Calculated properties

Formula & Symmetry & System & Method & Remark & Result \\
\hline
MgBe3TeSe3 & No. 31 & - & DFT (r2SCAN) & - & bulk modulus K 65 GPa \\
Er2RhSi3 & No. 70 & neutral Er vacancy defect & DFT (r2SCAN) & 4f moments left out & change in net spin moment caused by a single vacancy 0.00 Bohr magnetons \\
Mg5InRhSn11O30(20-3) & No. 8 & - & DFT (r2SCAN) & may be polar & specific surface energy 1.28 J m-2 \\
Ca2Ir3Ge5 & Ibam & - & DFT (r2SCAN) & - & average volume per atom 18.1 Å^3/atom \\
Zr3NiSi3 & No. 62 & NSP calculation & DFT (r2SCAN) & - & crystal density 5.30 g/cm3; atomization energy per atom 5.78 eV atom⁻¹; N(EF) 0.368 per eV per atom \\
Mg2VB5(130) & No. 63 & - & RPBE & - & E_ads of OH (RPBE) -1.78 eV; Cl adsorption energy (RPBE) -2.16 eV; ΔE(*Cl) − ΔE(*OH) (GGA-RPBE) -0.38 eV \\
SiBAsO6 & P1 & - & r2SCAN+rVV10 & - & average volume per atom 10.8 Å^3/atom \\
TmAlO3(121) & No. 62 & - & DFT (r2SCAN) & 4f levels left out & ionization potential (IP) 6.70 eV \\
Sr2Ta2O7 & No. 227 & - & DFT (r2SCAN) & - & E_form -3.27 eV atom⁻¹ \\
PbLa7GaAl7O24(112) & No. 1 & - & DFT (r2SCAN) & - & specific surface energy 1.40 J m-2 \\
BaMn3Co8Ge3As2 & No. 129 & - & DFT (r2SCAN) & - & crystal density 7.73 g/cm3; formation energy ΔEcp relative to the most competing phases 12 meV per atom; atomization energy per atom 4.30 eV atom⁻¹; N(EF) 0.31 per eV per atom \\
AgBiO2 & C2/c & - & HSE06 with spin-orbit coupling & - & calculated Eg 1.96 eV \\
Rb2HgSe2 & No. 139 & - & a learned potential, on slabs that it relaxed and DFT didn't & - & weighted surface energy ⟨γ⟩ from the Wulff construction (slabs optimised with an ML potential, not with DFT) 0.17 J m-2; fractional contribution of the dominant facet family to the Wulff surface area, using MLFF-relaxed rather than DFT-relaxed slabs 62 %; flatness of the equilibrium crystal shape from slabs relaxed with a machine-learning potential rather than DFT 1.22; elongation of the equilibrium crystal shape from slabs relaxed with a machine-learned potential rather than DFT 1; equilibrium morphology sphericity (slabs optimised by ML potential, not by DFT) 0.80 \\
Bi12RuO20 & No. 146 & gap: HSE06, wavelength: 589, thickness: 500 & r2SCAN with independent particles and HSE06's gap, at 589 nm & - & refractive index n at 589 nm (below the direct band gap) 2.52; Δn at 589 nm (for hν < direct Eg) 0.073 \\
Sn3O2F2 & No. 14 & - & r2SCAN+rVV10 & - & net spin moment 0.00 μB per atom \\
Cr3Sn4Sb3O20 & No. 35 & - & DFT (r2SCAN) & - & net spin moment 0.00 μB per atom \\